Calculated properties

crystal; space group; system; functional; remark; result
In4GeO8; C2/m; -; PBEsol; -; E_f -1.6 eV atom⁻¹
VNbCN; P4/nmm; -; MACE-MPA-0 (machine-learned potential); doubtful: it relaxed to a cell whose proportions differ from the given one's by over 8%; average volume per atom 10 Å3/atom
YLuPSbO8; I-4m2; lattice fixed to that of YLuPAsO8; PBEsol; -; low-frequency dielectric constant 13
RbAlSi; P6_3/mmc; -; rMGGAC; -; hole conductivity effective mass (directional harmonic mean) 0.297 m_0
Mg4RhAu; P4/mmm; -; HSE06; -; E_f -0.5 eV atom⁻¹
Mg3CdHg2Te6; C2/m; -; HSE06; without LO-TO splitting; ω_max(Γ) 234 cm⁻¹
CaMgS2; P4/mmm; -; PBEsol; -; low-frequency dielectric constant 21
LaLu3Se4F4; Imm2; lattice fixed to that of LaLu3S4F4; PBEsol; -; low-frequency dielectric constant 17